First-principles data

## RhPb on ZnSe(001)
DFT (r2SCAN) results
areal energy density of the interface: 0.67 J/m²

## MoSi2 deposited on Ga2AsSb(110)
DFT (r2SCAN) results
areal energy density of the interface: 1.62 J/m²

## LaTe deposited on AlN(0001)
DFT (r2SCAN) results
areal energy density of the interface: 1.71 J/m²

## CoAs deposited on ZnO(0001)
DFT (r2SCAN) results
areal energy density of the interface: 1.14 J/m²

## YAu on ZnTe(001)
DFT (r2SCAN) results
areal energy density of the interface: -0.30 J/m²

## Ta2AlC deposited on 6H-SiC(000-1)
DFT (r2SCAN) results
areal energy density of the interface: 0.62 J/m²

## Nb3Ge deposited on β-Ga2O3(001)
DFT (r2SCAN) results
areal energy density of the interface: -0.85 J/m²

## V deposited on 6H-SiC(0001)
DFT (r2SCAN) results
areal energy density of the interface: 0.70 J/m²

## Lu on CdS(10-10)
DFT (r2SCAN) results
areal energy density of the interface: -3.61 J/m²

## ZrSi2 deposited on Si(110), with interfacial Y
DFT (r2SCAN) results
areal energy density of the interface: 0.48 J/m²

## VSi2 deposited on AlP(110)
DFT (r2SCAN) results
areal energy density of the interface: 1.78 J/m²

## Ni2Si deposited on c-BN(001)
DFT (r2SCAN) results
areal energy density of the interface: 3.87 J/m²